Simulation summary

r2SCAN predicts that RuAl (Pm-3m) (in tension along [221], other stresses relaxed) (remark: run without spin, though a magnetic state lies lower at the highest stress; past the first instability in r2SCAN) has a true tensile stress at 15% strain of 26.2 GPa, a true tensile stress at 17.5% strain of 27.0 GPa, a true tensile stress at 20% strain of 26.9 GPa and a true tensile stress at 22.5% strain of 26.3 GPa. RPBE predicts that Ge (Fd-3m) (in tension along [221], other stresses relaxed) has a true tensile stress at 1% strain of 1.12 GPa, a true tensile stress at 2.5% strain of 2.66 GPa, a true tensile stress at 5% strain of 4.97 GPa, a true tensile stress at 7.5% strain of 6.86 GPa, a true tensile stress at 10% strain of 8.29 GPa and a true tensile stress at 12.5% strain of 9.49 GPa. PBEsol predicts that TaN (Fm-3m) (in tension along [110], other stresses relaxed) (remark: in r2SCAN the structure is unstable, or nearly so, even before it's strained) has a true tensile stress at 1% strain of 1.99 GPa, a true tensile stress at 2.5% strain of 5.36 GPa, a true tensile stress at 5% strain of 9.75 GPa, a true tensile stress at 6.2% strain of 11.7 GPa, a true tensile stress at 6.9% strain of 12.2 GPa and a true tensile stress at 7.2% strain of 12.4 GPa. PBEsol gives an ordered alloy with Si substituting for 1 of 8 Ga atoms in gallium arsenide (F-43m, #216) (electrically neutral F-43m cell of Ga7SiAs8, tensile test along [111], fully relaxed apart from the imposed strain) a true tensile stress at 1% strain of 0.70 GPa, a true tensile stress at 2.5% strain of 2.03 GPa, a true tensile stress at 5% strain of 4.40 GPa, a true tensile stress at 7.5% strain of 6.67 GPa, a true tensile stress at 10% strain of 8.64 GPa and a true tensile stress at 12.5% strain of 10.2 GPa. RPBE gives an ordered alloy with Al on 1 of 2 Ga sites in GaN (P63mc) (wurtzite structure, neutral GaAlN2 cell of symmetry P3m1, Al fills whole (0001) planes, in tension along [0001], other stresses relaxed) a true tensile stress at 13.5% strain of 30.3 GPa, a true tensile stress at 15% strain of 30.0 GPa and a true tensile stress at 17.5% strain of 24.8 GPa. PBEsol predicts that lithium niobate (R3c, #161) (LiNbO3 structure, under uniaxial tensile stress along [2-1-13]) has a true tensile stress at 10% strain of 9.48 GPa and a true tensile stress at 12.5% strain of 7.91 GPa. RPBE predicts that copper (Fm-3m, #225) (uniaxial tension along [111] superimposed on a constant hydrostatic pressure of 8 GPa, other stress components relaxed, stress and strain relative to the hydrostatic state) (remark: past the first instability in r2SCAN) has a true tensile stress at 27.5% strain of 26.2 GPa and a true tensile stress at 30% strain of 25.5 GPa. RPBE predicts that W (Im-3m) (in tension along [100], other stresses relaxed) has a true tensile stress at 15% strain of 27.6 GPa and a true tensile stress at 17.5% strain of 26.5 GPa. PBEsol gives Si (Fd-3m) (in tension along [100], other stresses relaxed) a true tensile stress at 1% strain of 1.22 GPa, a true tensile stress at 2.5% strain of 3.12 GPa, a true tensile stress at 5% strain of 6.39 GPa, a true tensile stress at 7.5% strain of 9.74 GPa, a true tensile stress at 10% strain of 13.1 GPa and a true tensile stress at 12.5% strain of 16.3 GPa. RPBE gives an ordered alloy with Ga substituting for 1 of 6 Al atoms in aluminum nitride (P63mc, #186) (wurtzite-type, uncharged Al5GaN6 cell in space group P31m, [0001] tensile loading with all other stresses relaxed to zero) a true tensile stress at 14.1% strain of 33.6 GPa, a true tensile stress at 15% strain of 33.4 GPa, a true tensile stress at 15.3% strain of 33.2 GPa and a true tensile stress at 17.5% strain of 25.0 GPa. r2SCAN predicts that carbon (Fd-3m, #227) (tensile axis ∥ [210], all other σ_ij = 0) (remark: past the first instability in r2SCAN) has a true tensile stress at 20% strain of 127.0 GPa, a true tensile stress at 22.5% strain of 129.6 GPa, a true tensile stress at 25% strain of 129.6 GPa, a true tensile stress at 27.5% strain of 127.1 GPa and a true tensile stress at 30% strain of 122.0 GPa. PBEsol gives LiTaO3 (R3c) (LiNbO3-type structure, in uniaxial strain normal to (10-10), lateral lattice held) a true tensile stress at 9.4% strain of 12.3 GPa, a true tensile stress at 9.8% strain of 12.2 GPa, a true tensile stress at 10.5% strain of 11.9 GPa and a true tensile stress at 12% strain of 11.3 GPa. RPBE predicts that molybdenum disilicide (I4/mmm, #139) (C11b structure, [100] tension at a constant hydrostatic pressure of 4 GPa, other stress components relaxed, stress and strain relative to the hydrostatic state) (remark: past the first instability in r2SCAN) has a true tensile stress at 15% strain of 36.2 GPa, a true tensile stress at 16.2% strain of 35.7 GPa and a true tensile stress at 17.5% strain of 33.5 GPa. r2SCAN predicts that InP (F-43m) (in tension along [221], other stresses relaxed) has a true tensile stress at 1% strain of 1.03 GPa, a true tensile stress at 2.5% strain of 2.50 GPa, a true tensile stress at 5% strain of 4.81 GPa, a true tensile stress at 7.5% strain of 6.86 GPa, a true tensile stress at 10% strain of 8.65 GPa and a true tensile stress at 12.5% strain of 10.1 GPa. RPBE predicts that cobalt disilicide (Fm-3m, #225) (cubic fluorite phase, [100] tensile loading, zero lateral and shear stresses) (remark: past the first instability in r2SCAN) has a true tensile stress at 15% strain of 12.9 GPa, a true tensile stress at 17.5% strain of 14.6 GPa, a true tensile stress at 20% strain of 16.6 GPa, a true tensile stress at 22.5% strain of 19.1 GPa, a true tensile stress at 25% strain of 21.5 GPa and a true tensile stress at 27.5% strain of 23.8 GPa. PBEsol gives titanium nitride (Fm-3m, #225) (tensile axis ∥ [111], all other σ_ij = 0) (remark: past the first instability in r2SCAN) a true tensile stress at 32.5% strain of 101.8 GPa, a true tensile stress at 35% strain of 105.0 GPa, a true tensile stress at 37.5% strain of 107.5 GPa, a true tensile stress at 40% strain of 109.1 GPa, a true tensile stress at 42.5% strain of 109.6 GPa and a true tensile stress at 45% strain of 108.6 GPa. PBEsol gives ruthenium (P63/mmc, #194) (uniaxial strain ⊥ (10-10), zero transverse strain) (remark: past the first instability in r2SCAN) a true tensile stress at 15% strain of 49.6 GPa, a true tensile stress at 18% strain of 51.7 GPa, a true tensile stress at 21% strain of 51.9 GPa and a true tensile stress at 24% strain of 50.8 GPa. RPBE predicts that titanium (P63/mmc, #194) (tensile axis ∥ [10-10], all other σ_ij = 0) (remark: in r2SCAN the structure is unstable, or nearly so, even before it's strained; sensitive to the electronic smearing) has a true tensile stress at 15% strain of 10.2 GPa, a true tensile stress at 17.5% strain of 10.9 GPa, a true tensile stress at 20% strain of 11.2 GPa, a true tensile stress at 22.5% strain of 11.2 GPa and a true tensile stress at 25% strain of 10.7 GPa. RPBE predicts that cobalt (P63/mmc, #194) (uniaxial tension along [2-1-10] superimposed on a constant hydrostatic pressure of 8 GPa, other stress components relaxed, stress and strain relative to the hydrostatic state) has a true tensile stress at 10% strain of 9.61 GPa. PBEsol predicts that lanthanum oxide (P-3m1, #164) (A-type structure, in tension along [0001], other stresses relaxed) has a true tensile stress at 1% strain of 0.92 GPa, a true tensile stress at 2.5% strain of 2.32 GPa, a true tensile stress at 5% strain of 4.70 GPa, a true tensile stress at 7.5% strain of 7.03 GPa, a true tensile stress at 10% strain of 9.18 GPa and a true tensile stress at 12.5% strain of 10.9 GPa. RPBE gives titanium disilicide (Fddd, #70) (C54-type structure, setting with b < a < c, [100] tensile loading, remaining stresses relaxed to zero) a true tensile stress at 12.5% strain of 19.2 GPa, a true tensile stress at 12.8% strain of 18.9 GPa, a true tensile stress at 13.1% strain of 17.4 GPa, a true tensile stress at 13.8% strain of 15.9 GPa and a true tensile stress at 15% strain of 13.2 GPa. RPBE predicts that barium titanate (P4mm, #99) (tetragonal perovskite structure, in tension along [001], other stresses relaxed) (remark: in r2SCAN the structure is unstable, or nearly so, even before it's strained) has a true tensile stress at 1% strain of 0.17 GPa, a true tensile stress at 1.38% strain of 0.23 GPa, a true tensile stress at 1.75% strain of 0.27 GPa, a true tensile stress at 2.5% strain of 0.36 GPa, a true tensile stress at 5% strain of 0.53 GPa and a true tensile stress at 5.6% strain of 0.56 GPa. RPBE predicts that SiO2 (P3121) (α-quartz structure, in uniaxial strain normal to (11-20), lateral lattice held) has a true tensile stress at 6% strain of 9.31 GPa, a true tensile stress at 9% strain of 14.8 GPa, a true tensile stress at 12% strain of 20.1 GPa, a true tensile stress at 15% strain of 24.9 GPa, a true tensile stress at 18% strain of 29.2 GPa and a true tensile stress at 21% strain of 32.9 GPa. PBEsol predicts that tantalum (Im-3m, #229) (uniaxial strain ⊥ (110), zero transverse strain) (remark: past the first instability in r2SCAN) has a true tensile stress at 27% strain of 36.0 GPa, a true tensile stress at 30% strain of 36.5 GPa, a true tensile stress at 33% strain of 36.7 GPa, a true tensile stress at 36% strain of 36.4 GPa and a true tensile stress at 39% strain of 35.8 GPa.